Calculated properties

OFR2 gives Al1 B7 N4 P4 [Cm, monoclinic] a density of states within about 0.4 eV of the Fermi energy of 0.072 states/eV per atom.

mBEEF predicts that an isolated sheet of Cl1 I1 Zr1 [C2/m, monoclinic] (1 layer) has a conduction band minimum below the vacuum level of 3.70 eV.

DFT (PBEsol) gives the (11-20) F6 Mn1 Sr1 surface [R-3m, rhombohedral] (10.7 Å film) a net spin moment of 0.38 Bohr magnetons per atom.

MS2 gives O4 S1 Te1 [Ima2, orthorhombic] a conduction-band effective mass of 0.72 mₑ.

DFT (r2SCAN) gives Nb6PdGa [Pm-3] a density of states within about 0.4 eV of the Fermi energy of 1.179 states/eV per atom.

DFT (PBEsol) gives BaSrSn2F12 [R-3m] (remark: doubtful) a direction-averaged hole mass mh (harmonic mean) of 3.183 mₑ.

GAM gives a neutral Pt-on-Al antisite in Ta2PtAl3 [R-3m] (24-atom cell) a density of states within about 0.4 eV of the Fermi energy of 0.560 states/eV per atom.

DFT (PBEsol) gives B1 Pd2 [Pnnm, orthorhombic] a density of states within about 0.2 eV of the Fermi energy of 0.274 states/eV per atom.

DFT (LDA) predicts that the (11-20) Al5 Ir1 Ni2 Rh2 surface [R3m, rhombohedral] (8.3 Å film) has a density of states within about 0.2 eV of the Fermi energy of 0.441 states/eV per atom.

hybrid DFT (HSE06) gives Br1 Ca3 Cl2 P1 [P4/mmm, tetragonal] a theoretical density of 2.618 g/cm3, an average nearest-neighbor distance of 2.848 Å, an a-axis lattice constant of 5.810 Å, a lattice parameter c of 5.676 Å, an average distance from Br to its 4 nearest neighbors of 2.905 Å and an average distance from Cl to its 4 nearest neighbors of 2.872 Å.

DFT (r2SCAN) gives Pb substituting for Bi in NaBi2 [Fd-3m] (1 in 16) (remark: doubtful) a substitutional energy of 0.24 eV.

DFT (PBEsol) gives Ru_Sn in Ruddlesden-Popper barium orthostannate (1 in 5) a net μ_spin per cell of 2 Bohr magnetons and a largest atomic spin magnetic moment of 1.139 Bohr magnetons.

PBEsol0 predicts that Ag2HgSnSe4 [Pmn21] (remark: doubtful) has a calculated maximum gap around the Fermi energy of 0.519 eV and a calculated highest occupied to lowest unoccupied eigenvalue gap of 0.519 eV.

DFT (PBEsol) predicts that Cu3 S2 Sc3 Se4 [Cm, monoclinic] has a bulk elastic modulus of 85 GPa.

DFT (r2SCAN) predicts that Al2B3As3Sb2 [Imm2] has a density of states within about 0.2 eV of the Fermi energy of 0.049 states/eV per atom.

HSE12+SOC gives WMo2S6 [Cm] (remark: doubtful) a conduction-band effective mass of 0.49 mₑ.